First-principles data

- w-AlN, complex formed by interstitial N and a S-on-N substitution (N$_{\mathrm{i}}$–S$_{\mathrm{N}}$): HSE (remark: S_N–N_i(+4) has rearranged away from the named sites; S_N–N_i(+4) may not be converged) net spin moment at charge +4 0 μ_B
- β-Ga$_2$O$_3$ (space group C2/m), complex formed by a Ga monovacancy and an Al-on-Ga substitution (VGa–AlGa): HSE (remark: Al_Ga–v_Ga can rearrange into a lower defect) net spin moment at charge -1 2 μ_B, net spin moment at charge -3 0 μ_B
- 2H-WS2 (space group P63/mmc), C on S's site next to a vacancy of S: HSE net spin moment at charge 0 0 μ_B, net spin moment at charge -1 1 μ_B
- c-BN, complex formed by a C-on-B substitution and a C-on-B substitution (CB–CB): HSE (remark: some electrons of C_B–C_B(-4) may be the host's own; C_B–C_B(-4) may not be converged) net spin moment at charge -4 0 μ_B
- wurtzite GaN (space group P6$_3$mc), complex formed by a Si-on-Ga substitution and an Al-on-Ga substitution (SiGa–AlGa): HSE net spin moment at charge +1 0 μ_B
- α-quartz SiO$_2$ (space group P3$_2$21), complex formed by a Si monovacancy and an As-on-Si substitution (VSi–AsSi): HSE (remark: As_Si–v_Si(-3) may not be converged) net spin moment at charge -3 0 μ_B
- hexagonal GeO$_2$, complex formed by the H interstitial and a Ge monovacancy (H$_{\mathrm{i}}$–V$_{\mathrm{Ge}}$): HSE (remark: v_Ge–H_i can rearrange into a lower defect) net spin moment at charge 0 1 μ_B, net spin moment at charge -1 0 μ_B
- monoclinic ZrO$_2$ (space group P2$_1$/c), complex formed by the F interstitial and a Si-on-Zr substitution (F$_{\mathrm{i}}$–Si$_{\mathrm{Zr}}$): HSE (remark: Si_Zr–F_i can rearrange into a lower defect) net spin moment at charge -1 0 μ_B
- diamond-cubic Ge (space group Fd-3m), complex formed by a Sn substitutional and a C substitutional (SnGe–CGe): HSE net spin moment at charge 0 0 μ_B
- CuAu-I ordered In$_{0.5}$Ga$_{0.5}$As (space group P-4m2), complex formed by a Si-on-In substitution and a Be-on-Ga substitution (SiIn–BeGa), ordered alloy structure: HSE net spin moment at charge 0 0 μ_B
- wurtzite ZnO (space group P6$_3$mc), complex formed by a S-on-O substitution and a Cu-on-Zn substitution (SO–CuZn): HSE (remark: Cu_Zn–S_O(+4) may not be converged; Cu_Zn–S_O can rearrange into a lower defect) net spin moment at charge +4 1 μ_B
- ordered Hf$_{0.5}$Zr$_{0.5}$O$_2$ (space group Pc), complex formed by a Sc-on-Hf substitution and a Mg-on-Hf substitution (ScHf–MgHf), ordered alloy structure: HSE (remark: the host may rearrange around Mg_Hf–Sc_Hf(0)) net spin moment at charge 0 1 μ_B